* SnSiO4 (space group Cmmm, #65), (010) surface plane, 6.4 Å slab: DFT (PBEsol) ionisation energy 7.6 eV
* IrCo2NiAl4 (space group Pmm2), neutral Al vacancy (next to 2 Co, 4 Ir and 2 Ni), 32-atom cell, from the pure elements: DFT (PBEsol) defect formation energy 2.6 eV
* SrCa2Ga3Ge3H3 (space group R3): revPBE+D3(BJ) hole effective mass mh* harmonically averaged over directions 0.259 m_0, alloy formation enthalpy from the P3m1 parent compounds CaGaGeH and SrGaGeH 2.326 meV atom⁻¹
* SnGeSe3S, sheet: SCAN E_vac − E_CBM 5.7 eV
* 1T-TiSSe: rev-vdW-DF2 volume per atom 20 Å³/atom
* SrPbTiSnO6 (space group R3m, #160): hybrid DFT (HSE06) (remark: doubtful: it includes the strain energy of another functional's geometry) alloy formation enthalpy from the R3m parent compounds Pb2TiSnO6 and Sr2TiSnO6 4.480 meV atom⁻¹
* Hf2ReS3Se3, sheet: DFT (PBE) (remark: doubtful) work function 5.6 eV
* GeSiCSn (space group P63mc, #186), Ga on the Ge site (GaGe), substitution level 1/8: DFT (PBEsol) energy of substitution 0.2 eV